formula & system & theory & remark & result \\
\hline
O-site-doped In$_{2}$O$_{3}$ (Ia-3) with [F]/([F] + [O]) = 2.08% (9.5×10²⁰ cm⁻³) & periodically repeated neutral dopants, lattice constants fixed at the undoped r2SCAN values, no SOC & r²SCAN & not checked against measurements & Fermi level position with respect to the conduction band edge (E$_{F}$ − E$_{c}$) 1.201 eV \\
InGaZnO$_{4}$:Sn (R3m, 25% substitution on the Ga site, [Sn] = 3.1×10²¹ cm⁻³) & gallium and zinc occupying different crystal layers, neutral dopant superlattice, r2SCAN cell parameters of the undoped host, SOC excluded & r²SCAN & not checked against measurements; the Fermi level is uncertain & Fermi level position with respect to the conduction band edge (E$_{F}$ − E$_{c}$) 1.861 eV \\
InGaZnO4 (R3m) with Ta on 6.25% of the Ga sites (7.7×10²⁰ cm⁻³) & crystal with Ga and Zn in separate layers, periodic array of neutral dopants, at the undoped r2SCAN lattice, no spin-orbit coupling & LAK on r2SCAN geometries & not checked against measurements & Fermi energy referenced to the CBM (RBA, dopant-free host, same electron density) 1.387 eV; rigid-band DOS at E$_{F}$ of the host at the same n-type carrier concentration 2.2e+21 per eV per cm³ \\
3C-SiC (F-43m) with P on 6.25% of the Si sites (3.0×10²¹ cm⁻³) & periodic array of neutral dopants, at the undoped r2SCAN lattice, no spin-orbit coupling & LAK on r2SCAN geometries & not checked against measurements & Fermi level position with respect to the conduction band edge (E$_{F}$ − E$_{c}$) 0.916 eV \\
Ge (Fd-3m) with Bi on 3.12% of the Ge sites (1.4×10²¹ cm⁻³) & periodic array of neutral dopants, at the undoped r2SCAN lattice, no spin-orbit coupling, conduction band edge taken at L & TASK on r2SCAN geometries & not checked against measurements; the sampled k-points may miss some valleys & height of the Fermi level above the conduction band bottom in the undoped crystal with the same free-electron density and a uniform neutralising background 0.553 eV \\
7.6×10²⁰ cm⁻³ P-doped SiC (polytype 3C, F-43m, C-site dopant fraction 1.56%) & periodically repeated neutral dopants, lattice constants fixed at the undoped r2SCAN values, no SOC & TASK on r2SCAN geometries & not checked against measurements & height of the Fermi level above the conduction band bottom in the undoped crystal with the same free-electron density and a uniform neutralising background 0.451 eV \\
InGaZnO$_{4}$:Ti (R3m, 11.1% substitution on the Zn site, [Ti] = 1.4×10²¹ cm⁻³) & gallium and zinc occupying different crystal layers, neutral dopant superlattice, r2SCAN cell parameters of the undoped host, SOC excluded & r²SCAN & not checked against measurements; the Fermi level is uncertain; dopant states pin the Fermi level, so the carrier count is an estimate & Fermi level position with respect to the conduction band edge (E$_{F}$ − E$_{c}$) 1.395 eV \\
7.6×10²⁰ cm⁻³ P-doped SiC (polytype 3C, F-43m, Si-site dopant fraction 1.56%) & periodically repeated neutral dopants, lattice constants fixed at the undoped r2SCAN values, no SOC & LAK on r2SCAN geometries & not checked against measurements & height of the Fermi level above the conduction band bottom in the undoped crystal with the same free-electron density and a uniform neutralising background 0.411 eV \\
ZnO (P63mc) at a doping level of 1.2×10²¹ cm⁻³ (2.78% substitution of O by H) & ordered neutral dopants, r2SCAN lattice parameters of the pristine host, site symmetry 3m, spin-orbit coupling neglected & LAK on r2SCAN geometries & not checked against measurements; another form is close in energy, and other methods may prefer it & Fermi energy referenced to the CBM (RBA, dopant-free host, same electron density) 1.181 eV; rigid-band DOS at E$_{F}$ of the host at the same n-type carrier concentration 2e+21 per eV per cm³ \\
Si$_{3}$Ge (P-4m2) doped to a level of 3.8×10²⁰/cm³ by replacing 3.12% of its Ge with P & ordered alloy supercell, periodic charge-neutral doping, pristine r2SCAN lattice constants, SOC not included & r²SCAN & not checked against measurements; the sampled k-points may miss some valleys & Fermi level position with respect to the conduction band edge (E$_{F}$ − E$_{c}$) 0.295 eV \\
2H-MoS$_{2}$ (P63/mmc) with 6.25% of the S atoms replaced by Br (2.3×10²¹ cm⁻³) & periodically doped bulk layered solid, neutral dopants, cell held at the pristine r2SCAN+rVV10 size and shape, no spin-orbit interaction & HSE06 on r2SCAN+rVV10 geometries & not checked against measurements & height of the Fermi level above the conduction band bottom in the undoped crystal with the same free-electron density and a uniform neutralising background 0.184 eV \\
InGaZnO$_{4}$:Ge (R3m, 25% substitution on the Zn site, [Ge] = 3.1×10²¹ cm⁻³) & gallium and zinc occupying different crystal layers, neutral dopant superlattice, r2SCAN cell parameters of the undoped host, SOC excluded & HSE06 on r2SCAN geometries & not checked against measurements & height of the Fermi level above the conduction band bottom in the undoped crystal with the same free-electron density and a uniform neutralising background 2.959 eV \\
InGaZnO$_{4}$:Sn (R3m, 11.1% substitution on the Ga site, [Sn] = 1.4×10²¹ cm⁻³) & gallium and zinc occupying different crystal layers, neutral dopant superlattice, r2SCAN cell parameters of the undoped host, SOC excluded & LAK on r2SCAN geometries & not checked against measurements & Fermi level position with respect to the conduction band edge (E$_{F}$ − E$_{c}$) 1.266 eV \\
SiGe (F-43m) with P on 6.25% of the Si sites (1.5×10²¹ cm⁻³) & ordered alloy, periodic array of neutral dopants, at the undoped r2SCAN lattice, no spin-orbit coupling & r²SCAN & not checked against measurements & Fermi energy referenced to the CBM (RBA, dopant-free host, same electron density) 0.359 eV; rigid-band DOS at E$_{F}$ of the host at the same n-type carrier concentration 6.9e+21 per eV per cm³ \\
InAs (F-43m) with S replacing 1.56% of the As atoms (2.8×10²⁰ cm⁻³) & non-SOC calculation, ordered array of charge-neutral dopants, undoped r2SCAN+rVV10 cell parameters & TASK on r2SCAN geometries & not checked against measurements; the sampled k-points may miss some valleys & height of the Fermi level above the conduction band bottom in the undoped crystal with the same free-electron density and a uniform neutralising background 1.133 eV \\
2H-MoSe2 (P63/mmc) with Re on 2% of the Mo sites (3.2×10²⁰ cm⁻³) & bulk layered crystal, periodic array of neutral dopants, at the undoped r2SCAN+rVV10 lattice, no spin-orbit coupling & r2SCAN on r2SCAN+rVV10 geometries & not checked against measurements & Fermi energy referenced to the CBM (RBA, dopant-free host, same electron density) 0.083 eV; rigid-band DOS at E$_{F}$ of the host at the same n-type carrier concentration 6.1e+21 per eV per cm³ \\
ZnO (P63mc) at a doping level of 2.6×10²¹ cm⁻³ (6.25% substitution of Zn by Si) & periodically repeated neutral dopants, lattice constants fixed at the undoped r2SCAN values, no SOC & LAK on r2SCAN geometries & not checked against measurements; the Fermi level is uncertain & Fermi level position with respect to the conduction band edge (E$_{F}$ − E$_{c}$) 2.260 eV \\
As-doped Si$_{3}$Ge (P-4m2, 0.694% of Si sites substituted, 2.5×10²⁰ cm⁻³) & ordered alloy, periodic array of neutral dopants, site beside 2 Si and 2 Ge, at the undoped r2SCAN lattice, site symmetry mm2, no spin-orbit coupling & LAK on r2SCAN geometries & not checked against measurements; another form is close in energy, and other methods may prefer it; the sampled k-points may miss some valleys & height of the Fermi level above the conduction band bottom in the undoped crystal with the same free-electron density and a uniform neutralising background 0.225 eV \\
Sb-substituted SnO$_{2}$ (P42/mnm, 2.08% of the Sn sublattice, dopant concentration 5.7×10²⁰ cm⁻³) & periodically repeated neutral dopants, lattice constants fixed at the undoped r2SCAN values, no SOC & LAK on r2SCAN geometries & not checked against measurements & Fermi energy referenced to the CBM (RBA, dopant-free host, same electron density) 0.861 eV; rigid-band DOS at E$_{F}$ of the host at the same n-type carrier concentration 1.2e+21 per eV per cm³ \\
Si$_{3}$Ge (P-4m2) at a substitutional Te doping level of 1.5×10²¹/cm³ (4.17% of Si positions) & ordered alloy, periodic array of neutral dopants, site beside 2 Si and 2 Ge, at the undoped r2SCAN lattice, site symmetry mm2, no spin-orbit coupling & HSE06 on r2SCAN geometries & not checked against measurements; another form is close in energy, and other methods may prefer it & Fermi energy referenced to the CBM (RBA, dopant-free host, same electron density) 0.723 eV; rigid-band DOS at E$_{F}$ of the host at the same n-type carrier concentration 9.5e+21 per eV per cm³ \\
Ge-doped GaAs (F-43m, 6.25% of Ga sites substituted, 1.4×10²¹ cm⁻³) & periodically repeated neutral dopants, lattice constants fixed at the undoped r2SCAN values, no SOC & TASK on r2SCAN geometries & not checked against measurements; the sampled k-points may miss some valleys & height of the Fermi level above the conduction band bottom in the undoped crystal with the same free-electron density and a uniform neutralising background 0.802 eV \\
Sb-doped Si$_{3}$Ge (P-4m2, 3.12% of Ge sites substituted, 3.8×10²⁰ cm⁻³) & ordered alloy supercell, periodic charge-neutral doping, pristine r2SCAN lattice constants, SOC not included & HSE06 on r2SCAN geometries & not checked against measurements & Fermi energy referenced to the CBM (RBA, dopant-free host, same electron density) 0.297 eV; rigid-band DOS at E$_{F}$ of the host at the same n-type carrier concentration 3e+21 per eV per cm³ \\
P63mc 4H-SiC with 0.781% substitution of Si by Sb (3.8×10²⁰ cm⁻³) & neutral dopants periodically arranged on hexagonal sites (4 C neighbors, symmetry 3m), undoped lattice constants from r2SCAN, SOC omitted & TASK on r2SCAN geometries & not checked against measurements; another form is close in energy, and other methods may prefer it & height of the Fermi level above the conduction band bottom in the undoped crystal with the same free-electron density and a uniform neutralising background 0.246 eV \\
InGaZnO$_{4}$:La (R3m, 25% substitution on the Zn site, [La] = 3.1×10²¹ cm⁻³) & gallium and zinc occupying different crystal layers, neutral dopant superlattice, r2SCAN cell parameters of the undoped host, SOC excluded & LAK on r2SCAN geometries & not checked against measurements & Fermi level position with respect to the conduction band edge (E$_{F}$ − E$_{c}$) 1.820 eV \\
β-Ga$_{2}$O$_{3}$:Zr (C2/m) with [Zr] = 3.2×10²¹ cm⁻³ (8.33% of the Ga sites) & periodically repeated neutral dopants, site with 6 O neighbors, r2SCAN lattice constants of the pristine host, no SOC & HSE06 on r2SCAN geometries & not checked against measurements; the Fermi level is uncertain & Fermi level position with respect to the conduction band edge (E$_{F}$ − E$_{c}$) 1.819 eV \\
β-Ga$_{2}$O$_{3}$:Si (C2/m) with [Si] = 3.2×10²¹ cm⁻³ (8.33% of the Ga sites) & periodically repeated neutral dopants, site with 4 O neighbors, r2SCAN lattice constants of the pristine host, no SOC & HSE06 on r2SCAN geometries & not checked against measurements & Fermi level position with respect to the conduction band edge (E$_{F}$ − E$_{c}$) 1.984 eV \\
P63mc 4H-SiC with 1.56% substitution of Si by As (7.6×10²⁰ cm⁻³) & uncharged dopants in a regular array, each on a quasi-cubic site next to 4 carbon atoms, r2SCAN lattice as before doping, 3m symmetry at the dopant, SOC ignored & LAK on r2SCAN geometries & not checked against measurements; another form is close in energy, and other methods may prefer it & Fermi level position with respect to the conduction band edge (E$_{F}$ − E$_{c}$) 0.268 eV \\
GaAs (F-43m) with Se on 6.25% of the As sites (1.4×10²¹ cm⁻³) & periodic array of neutral dopants, at the undoped r2SCAN lattice, no spin-orbit coupling & HSE06 on r2SCAN geometries & not checked against measurements; the sampled k-points may miss some valleys & height of the Fermi level above the conduction band bottom in the undoped crystal with the same free-electron density and a uniform neutralising background 0.833 eV \\
ZnO (P63mc) at a doping level of 1.2×10²¹ cm⁻³ (2.78% substitution of Zn by Sb) & ordered neutral dopants, r2SCAN lattice parameters of the pristine host, site symmetry 3m, spin-orbit coupling neglected & r²SCAN & not checked against measurements; another form is close in energy, and other methods may prefer it & height of the Fermi level above the conduction band bottom in the undoped crystal with the same free-electron density and a uniform neutralising background 1.222 eV \\
heavily Sn-doped GaN (P6₃mc) at a doping level of 9.2×10²⁰ cm⁻³ (2.08% of Ga replaced) & periodically repeated neutral dopants, lattice constants fixed at the undoped r2SCAN values, no SOC & r²SCAN & not checked against measurements & Fermi energy referenced to the CBM (RBA, dopant-free host, same electron density) 1.173 eV; rigid-band DOS at E$_{F}$ of the host at the same n-type carrier concentration 1.7e+21 per eV per cm³ \\
P63mc 4H-SiC with 0.781% substitution of C by N (3.8×10²⁰ cm⁻³) & neutral dopants periodically arranged on hexagonal sites (4 Si neighbors, symmetry 3m), undoped lattice constants from r2SCAN, SOC omitted & LAK on r2SCAN geometries & not checked against measurements; another form is close in energy, and other methods may prefer it & Fermi energy referenced to the CBM (RBA, dopant-free host, same electron density) 0.207 eV; rigid-band DOS at E$_{F}$ of the host at the same n-type carrier concentration 4e+21 per eV per cm³ \\
antimony-doped silicon (Fd-3m) with a substitutional dopant concentration of 2.3×10²⁰ cm⁻³ (0.463 at.%) & periodically repeated neutral dopants, lattice constants fixed at the undoped r2SCAN values, no SOC & TASK on r2SCAN geometries & not checked against measurements & Fermi energy referenced to the CBM (RBA, dopant-free host, same electron density) 0.123 eV; rigid-band DOS at E$_{F}$ of the host at the same n-type carrier concentration 3e+21 per eV per cm³ \\